[RPBE] CoSi₂ [Fm3̄m], added Ir atom, occupying a Co site after displacing its Co atom (remark: not checked against measurements): E_f − E_f,min for Ir sites, Co-rich limit bounded by zero native defect formation energy = 0.07 eV, E_f − E_f,min for Ir sites, Si-rich limit bounded by zero native defect formation energy = 0.97 eV, defect formation energy relative to the lowest-energy Ir site, with chemical potentials halfway between their extremes = 0.52 eV